DD-r2SCAN predicts that a W-on-Hf substitution complexed with a H interstitial defect (W<sub>Hf</sub>–H<sub>i</sub>) in m-HfO<sub>2</sub> (μ<sub>tot</sub>(q = +2) = 1 μB, μ<sub>tot</sub>(q = +1) = 2 μB, q = +1 in a metastable atomic configuration) (remark: the pair isn't bound at some charges; such barriers missed their lab check, and real ones can be far lower) has a Marcus capture barrier (electron capture at charge +2) of 0.95 eV. rev-vdW-DF2 with spin-orbit coupling gives Ga<sub>2</sub>SSe (GaSe structure) bilayer, AbbA BccB, layers ordered S-Ga-Ga-Se then Se-Ga-Ga-S going up (stacking order: bottom → top, anions: uppercase) (remark: not checked against measurements) a valence band maximum relative to the vacuum above (at 0.17 of the way from Γ to K) of -6.021 eV, a share of the valence band maximum on layer 1 from the bottom of 47 %, a share of the valence band maximum on layer 2 from the bottom of 53 %, a conduction band minimum relative to the vacuum above (at Γ) of -4.418 eV, a share of the conduction band minimum on layer 1 from the bottom of 51 % and a share of the conduction band minimum on layer 2 from the bottom of 49 %. ωB97M-V//r2SCAN+rVV10 gives the reaction Ga* + 3 F* + 3 HBr(g) → Ga vacancy + GaBr3(g) + 3 HF(g) at a top Ga atom (originally bonded to 5 F) on fivefold site on the (01-12) surface of GaF<sub>3</sub> (2.01 nm² surface cell) (remark: r2SCAN+rVV10 missed its lab check on which materials etch) an overall reaction energy per atom removed of 2.96 eV. DFT (PBEsol) predicts that an isolated Ge atom on a single WSe<sub>2</sub> layer (remark: not checked against measurements) has an adsorption energy from the free atom (negative if bound) of -1.154 eV. DFT (r2SCAN) predicts that interstitial Zr in amorphous TiB<sub>2</sub> (optimized from starting points in the largest free-volume pockets, avg. over sites) (remark: a learned potential made the glass) has a Bader charge of Zr (at rest) of 1.50 e, a Bader volume of Zr (at rest) of 12.7 Å³, a magnetic moment of Zr (at rest) of 0 μB and a distance from Zr to its nearest atom (at rest) of 2.38 Å. r2SCAN+rVV10 on rev-vdW-DF2 geometries predicts that an ordered monolayer of the thiol C2H6S (R-SH → RS* + H*, R = ethyl, H* on a surface anion) on bare rutile TiO2(110) (remark: not checked against measurements; sensitive to the slab's thickness; a small difference, which magnifies errors; at one density or more, protons moved, so the layer isn't quite the equation's product) has a reaction energy per added molecule (on going from 2.61 to 3.49 per nm², negative if favourable) of -1.2 eV. PBEsol ΔSCF on r2SCAN+rVV10 geometries gives a Si atom (in SiH4, which has no bond to the surface; bonded to 4 H) of reacted Si2H6 (split into H4Si (with no bond to the surface) and FH2Si (with F from the slab, on Si)) on fluorine-passivated Si(100)-2×1 surface with a single F on every dimer atom (θ = 0.85 nm⁻²) (remark: its lab check passed, but had no case like this; other products may be lower) a core-level Si 2p3/2 binding energy (from the vacuum level of the adsorbate-free surface, calibrated to one measured line) of 106.45 eV and a core-level Si 2p3/2 binding-energy shift (relative to the substrate's own line) of 0.82 eV. r2SCAN on HSE06 geometries gives a B-on-Si substitution complexed with a vacant O site (B<sub>Si</sub>–Vac<sub>O</sub>) in HfSiO<sub>4</sub> [I4<sub>1</sub>/amd] (charge 0, spin 1/2, about Cs symmetry, nucleus: Si with 4 O at 1.62 to 1.64 Å, 2.95 Å from the atom with the most spin) (remark: the isotropic part lacks core polarization) an isotropic ²⁹Si hyperfine coupling a of -34.8 MHz and an axial ²⁹Si hyperfine coupling b (A∥ = a + 2b) of -0.89 MHz. HSE06-D3//r2SCAN+rVV10 gives α-cristobalite SiO<sub>2</sub>(101) with 4.9 Si-CH<sub>3</sub> per nm² and adsorbed WCl<sub>5</sub> (molecular adsorbate, areal density 0.61 nm⁻²) (remark: not checked against measurements; at best metastable, as a reacted form is lower in r2SCAN+rVV10) an adsorption energy (negative if bound) of -0.53 eV. RPBE on rescaled r2SCAN geometries gives a free-standing 0.79 nm thick (001) film of W2N [I41/amd] (12 atomic layers, both faces W-terminated and cut 0.14 Å above the next N layer, 300 K, current along the more conductive in-plane <100> axis) (remark: not checked against measurements) a ballistic conductance per width of 7.89 G₀/nm, a ballistic conductance per cross-sectional area of 0.771 ×10¹⁵ S/m², a ratio to the bulk's ballistic conductance per area of 0.873 and a ratio to the bulk's conductivity (at the same constant relaxation time) of 0.947. LAK with a full core hole on r2SCAN geometries predicts that an O atom (neighbours Ga at 1.82 Å (which has 4 O), Zn at 1.90 Å (3 O), Zn at 1.95 Å (4 O); 3.13 Å from the defect) at an O vacancy (charge 0; the missing O was bonded to 3 Zn; nearest metals Zn at 1.6 Å, Zn at 1.7 Å, Zn at 2.1 Å, Zn at 3.0 Å and Zn at 3.0 Å) in amorphous multicomponent oxide with In, Ga and Zn cations in a mole ratio of 1:1:4 (remark: such values missed their lab check; a learned potential made the glass) has a shift of the onset of the O K-edge absorption (relative to the same atom without the defect) of -0.37 eV and a shift of the centroid of the O K-edge absorption (relative to the same atom without the defect) of 0.20 eV. rev-vdW-DF2 gives AlH<sub>2</sub>(N(CH<sub>3</sub>)<sub>3</sub>)* → AlH<sub>2</sub>* + N(CH<sub>3</sub>)<sub>3</sub>* on the Al-terminated Ni<sub>2</sub>Al<sub>3</sub>(10-11) surface (remark: this method puts whole depositions too far uphill) a reaction energy (each species adsorbed separately) of -0.08 eV. rev-vdW-DF2 gives HCOOH(ads) on Ru(0001) at a preadsorbed p-cymene coverage of 0.6 nm⁻² (1.59 nm² cell, cymene: p-cymene) a net Bader charge on the adsorbate of -0.10 e, a work function change on adsorption of -0.27 eV and a highest harmonic wavenumber of the adsorbate of 2987 cm-1. DFT (r2SCAN) predicts that the (101) surface of PdSi [Pnma] (MnP-type structure, axes b < a < c, 16.5 Å slab, relaxed in the 1×1 cell, cut between atomic planes 0.85 Å apart, with Si outermost on both sides, for the Pd atom 0.59 Å below the outermost atom) has an outward displacement from the bulk site of -0.10 Å, a lateral displacement from the bulk site of 0.03 Å, a Bader charge of -0.54 e and a shortest Pd-Si distance of 2.477 Å. rev-vdW-DF2 gives the HCl* dissociation step to Cl* + H* on CoAl(110), Al/Co termination, 7.7 Cl per nm² precoverage (surface cell area 0.91 nm²) (remark: not checked against measurements) a reaction energy (each species adsorbed separately) of -1.19 eV. RPBE-D3//r2SCAN+rVV10 predicts that CF2 adsorbed on AlN(10-10), with one F on each top Al and one H on each top N (coverage 1.08 per nm², reacted: CF3 (with F from the surface, on Al)) (remark: not checked against measurements; other products may be lower) has a reactive adsorption energy from the gas (negative if exothermic) of -0.23 eV. hybrid DFT (HSE06) predicts that Al on Si's site next to Al on Si's site in ZrSiO4 [I41/amd] (charge -1, spin 1/2, about Cs symmetry, nucleus: Zr with 8 O at 2.11 to 2.34 Å, 2.34 Å from the atom with the most spin) (remark: this charge is never the stable one; the isotropic part lacks core polarization) has an axial ⁹¹Zr hyperfine coupling b (A∥ = a + 2b) of 0.35 MHz. hybrid DFT (HSE06) gives Mg on In's site next to Mo on In's site in bixbyite In2O3 [Ia-3] (charge +1, spin 1/2, on the In site with 6 O at a mean 2.18 Å and the In site with 6 O at a mean 2.19 Å, about C1 symmetry, nucleus: In with 6 O at 2.11 to 2.43 Å, 3.41 Å from the atom with the most spin) (remark: the isotropic part lacks core polarization) an isotropic ¹¹⁵In hyperfine coupling a of 36.2 MHz and an axial ¹¹⁵In hyperfine coupling b (A∥ = a + 2b) of 0.58 MHz. DFT (PBEsol) gives the step along [1-12] on the (110) surface of Rh [Fm-3m] (unreconstructed, one layer high, from the vicinal (11 9 -1) surface with terraces 10.9 Å wide) a lowering of the step energy by relaxation (per period) of 26 meV, a number of missing neighbours per period (within 3.20 Å, beyond the terraces') of 1, a step period of 4.62 Å and a step height of 1.33 Å. TASK on r2SCAN+rVV10 geometries gives MoS<sub>2</sub> (2H polytype, P63/mmc) containing 7.7×10²⁰ Ru atoms per cm³ on 4.17% of its Mo lattice sites (bulk van der Waals crystal, ordered neutral dopants, lattice fixed at undoped-host r2SCAN+rVV10 values, mm2 (C2v) site, without spin-orbit coupling) (remark: not checked against measurements; another form is close in energy, and other methods may prefer it; one dopant per cell can't show mixed charge states) a number of free carriers per dopant in the host's bands of 0.00. RPBE//rev-vdW-DF2 gives SiH3CH3 adsorbed on Si-terminated CoSi2(111) precovered with 0.7 iPr-dad per nm² (1.49 nm² cell, iPr-dad: 1,4-diisopropyl-1,4-diazabutadiene) (remark: the same calculation in rev-vdW-DF2 missed its lab check on clean surfaces) an adsorption energy (negative if bound) of 0.16 eV. ωB97M-V/SMD//B3LYP-D4 predicts that the intermediate in the aqueous cleavage of the Si-H bond of Si(SiH3)F2-H (a cluster model of silicon) by F⁻ with NH4⁺ (3 further explicit waters, etchant at 1 mol/L, its parts already together, associative path; at this point: adduct) has a Si-H Wiberg bond order (bond to the leaving group) of 0.80, an intrinsic atomic orbital charge on the central Si of 1.37 e, an intrinsic atomic orbital charge on the leaving H of -0.27 e and a Si-O Wiberg bond order (new bond) of 0.26. HSE06 on r2SCAN geometries gives a Zn atom (neighbours O at 1.87, 1.92 and 1.93 Å; nearest metal Ga at 3.01 Å; 2.61 Å from the defect) at an O vacancy (charge +2; the missing O was bonded to 2 Ga and 1 Zn; nearest metals Zn at 2.6 Å, Zn at 3.0 Å, Ga at 3.1 Å, Ga at 3.2 Å and Ga at 3.6 Å) in amorphous Ga-Zn oxide (Ga:Zn = 2:1) (remark: such values missed their lab check; a learned potential made the glass) a quadrupole coupling C_Q of ⁶⁷Zn of 53.5 MHz and a field-gradient asymmetry η of 0.18. harmonic transition-state theory on optB88-vdW//rev-vdW-DF2 predicts that the splitting of SiH<sub>3</sub>N(CH<sub>3</sub>)<sub>2</sub>* into N(CH<sub>3</sub>)<sub>2</sub>* and SiH<sub>3</sub>* on the silicon-terminated (10-12) face of NbSi<sub>2</sub> already carrying 16.3 adsorbed fluorine atoms per square nanometer (surface cell area 1.53 nm²) (remark: the same calculation in rev-vdW-DF2 missed its lab check on clean surfaces' barriers; the layer has a lower arrangement that the search missed; a structure isn't fully relaxed; the surface itself rearranges; the layer rearranges into a higher form than its reference, and a lower one may exist; may include a further rebuilding of the surface; the barrier may be too low, as DFT didn't follow the whole path; may be too fast, as any rise to the separated fragments isn't counted) has a log10 of the reaction probability per collision from the gas (300 °C, if the layer doesn't block it) of -18.8.